Cd3Zn2Te5 (space group Cm), -0.8% biaxial strain in the (100) plane by bond-order (force field) -> ΔE vs. the undeformed cell 0.960 meV per atom, average in-plane stress (σ_xx + σ_yy)/2 (tensile > 0) -0.619 GPa
Y2AuMg (space group #225), +2% biaxial strain in the (111) plane, other dimensions held by PET-OMat-S (machine-learned potential) -> ΔE vs. the undeformed cell 7.944 meV per atom, average in-plane stress (σ_xx + σ_yy)/2 (tensile > 0) 2.464 GPa
Sr2AlNbO6 (space group #225), +2.4% uniaxial strain along [111] by PET-OMAD-S (machine-learned potential) -> ΔE vs. the undeformed cell 5.599 meV per atom, uniaxial stress (tension positive) 6.332 GPa
Ti2MnIr2PdAl2 (space group #115), +1.6% biaxial strain in the (001) plane by MACE-MPA-0 (machine-learned potential) -> ΔE vs. the undeformed cell 1.921 meV per atom, average in-plane stress (σ_xx + σ_yy)/2 (tensile > 0) 1.321 GPa
SmScSi (space group I4/mmm), +1.2% biaxial strain in the (100) plane by SevenNet-l3i5 (machine-learned potential) -> ΔE vs. the undeformed cell 1.939 meV per atom, average in-plane stress (σ_xx + σ_yy)/2 (tensile > 0) 1.072 GPa
HfSnS2Te2 (space group #164), +2% biaxial strain in the (0001) plane by rev-vdW-DF2 (remark: doubtful) -> ΔE vs. the undeformed cell 6.814 meV per atom
BaScAuTe3 (space group #63), -2.4% biaxial strain in the (001) plane, other dimensions held by PET-OMat-S+D3(BJ) (machine-learned potential) -> ΔE vs. the undeformed cell 12.26 meV per atom, average in-plane stress (σ_xx + σ_yy)/2 (tensile > 0) -2.987 GPa
Na2NiCrF7 (space group #74), -1% biaxial strain in the (001) plane by SevenNet-l3i5+D3(BJ) (machine-learned potential) -> ΔE vs. the undeformed cell 1.128 meV per atom, average in-plane stress (σ_xx + σ_yy)/2 (tensile > 0) -1.449 GPa
Nb2TaV2Al (space group #12), +1.5% shear strain between [001] and [010] by PET-MAD-S 1.6 (machine-learned potential) -> ΔE vs. the undeformed cell 0.812 meV per atom, σ_shear 0.966 GPa
Ga4Al2As3Bi3 (space group #156), +3.6% shear strain between [11-20] and [0001] by SevenNet-0 (machine-learned potential) -> ΔE vs. the undeformed cell 1.699 meV per atom, σ_shear 0.531 GPa
Ga3AlPAs3 (space group #25), +1.5% uniaxial strain along [100] by SCAN -> ΔE vs. the undeformed cell 1.853 meV per atom, uniaxial stress (tension positive) 1.842 GPa
SrTa4O11 (space group P6322), +1% uniaxial strain along [1-100] by r²SCAN -> ΔE vs. the undeformed cell 0.030 meV per atom, uniaxial stress (tension positive) 0.203 GPa
InSb (space group #63), +1% biaxial strain in the (100) plane by PET-OMat-S (machine-learned potential) -> ΔE vs. the undeformed cell 1.597 meV per atom, average in-plane stress (σ_xx + σ_yy)/2 (tensile > 0) 0.829 GPa
Sm2CrMoO8 (space group #119), +4.5% uniaxial strain along [001], other dimensions held by MACE-MPA-0 (machine-learned potential) -> ΔE vs. the undeformed cell 22.65 meV per atom, uniaxial stress (tension positive) 9.536 GPa
InAl3P4 (space group #38), +2% biaxial strain in the (100) plane by OFR2 -> ΔE vs. the undeformed cell 8.392 meV per atom, average in-plane stress (σ_xx + σ_yy)/2 (tensile > 0) 3.195 GPa
LiAgC2 (space group #187), +3% biaxial strain in the (0001) plane, other dimensions held by MACE-MPA-0 (machine-learned potential) -> ΔE vs. the undeformed cell 11.20 meV per atom, average in-plane stress (σ_xx + σ_yy)/2 (tensile > 0) 3.075 GPa
In3GaAs3P (space group #123), +2.4% biaxial strain in the (001) plane, other dimensions held by MACE-MPA-0 (machine-learned potential) -> ΔE vs. the undeformed cell 12.18 meV per atom, average in-plane stress (σ_xx + σ_yy)/2 (tensile > 0) 3.420 GPa
C14 Laves phase URe2, +2% uniaxial strain along [0001] by r²SCAN (remark: doubtful) -> ΔE vs. the undeformed cell 3.534 meV per atom
AgCuHgGeS4 (space group #82), -3% uniaxial strain along [100], other dimensions held by PET-MAD-S 1.6 (machine-learned potential) -> ΔE vs. the undeformed cell 4.767 meV per atom, uniaxial stress (tension positive) -2.471 GPa
Pt3SSe5 (space group #157), +1.5% uniaxial strain along [11-20], other dimensions held by HSE06+D3(BJ) (remark: doubtful: it relaxed to a cell whose proportions differ from the given one's by over 8%) -> ΔE vs. the undeformed cell 2.952 meV per atom, uniaxial stress (tension positive) 3.390 GPa
SrPbMo2O8 (space group I-4), +1.6% uniaxial strain along [001], other dimensions held by PBEsol -> ΔE vs. the undeformed cell 0.815 meV per atom, uniaxial stress (tension positive) 1.536 GPa
MnNi2As (space group #123), -2.4% biaxial strain in the (001) plane, other dimensions held by PET-OMat-S (machine-learned potential) -> ΔE vs. the undeformed cell 9.289 meV per atom, average in-plane stress (σ_xx + σ_yy)/2 (tensile > 0) -5.103 GPa
ZnS (space group #186), -1.2% uniaxial strain along [11-20] by Stillinger-Weber (force field) -> ΔE vs. the undeformed cell 0.614 meV per atom, uniaxial stress (tension positive) -0.844 GPa
CsHBr2 (space group #140), +1.5% shear strain between [110] and [001] by r²SCAN -> ΔE vs. the undeformed cell 0.116 meV per atom, σ_shear 0.072 GPa
Y2AgCd (space group #123), +2.4% biaxial strain in the (001) plane by BLYP (remark: doubtful) -> ΔE vs. the undeformed cell 6.701 meV per atom
CaCoNi2Ga4 (space group R-3m), -1.5% biaxial strain in the (10-10) plane by MACE-MPA-0 (machine-learned potential) -> ΔE vs. the undeformed cell 2.977 meV per atom, average in-plane stress (σ_xx + σ_yy)/2 (tensile > 0) -2.011 GPa
HfZrNi2Au (space group #65), -1% biaxial strain in the (001) plane by PET-OMat-S (machine-learned potential) -> ΔE vs. the undeformed cell 1.628 meV per atom, average in-plane stress (σ_xx + σ_yy)/2 (tensile > 0) -1.560 GPa
Ti2PdNi3Al2 (space group P3m1), -1% uniaxial strain along [1-100] by EAM (force field) -> ΔE vs. the undeformed cell 0.199 meV per atom, uniaxial stress (tension positive) -0.411 GPa
Ca2Ga2O5 (space group #46), +1% biaxial strain in the (001) plane by r²SCAN -> ΔE vs. the undeformed cell 1.966 meV per atom, average in-plane stress (σ_xx + σ_yy)/2 (tensile > 0) 2.871 GPa
Fe4PtPd (space group #216), -1% uniaxial strain along [001] by EAM (force field) -> ΔE vs. the undeformed cell 0.743 meV per atom, uniaxial stress (tension positive) -1.884 GPa
Al4InGaP4As2 (space group #8), +4.5% uniaxial strain along [001] by GFN1-xTB (tight binding) -> ΔE vs. the undeformed cell 11.37 meV per atom, uniaxial stress (tension positive) 3.693 GPa
Mg3Y2Co2 (space group #12), +4.5% biaxial strain in the (010) plane, other dimensions held by MACE-MPA-0 (machine-learned potential) -> ΔE vs. the undeformed cell 23.91 meV per atom, average in-plane stress (σ_xx + σ_yy)/2 (tensile > 0) 3.559 GPa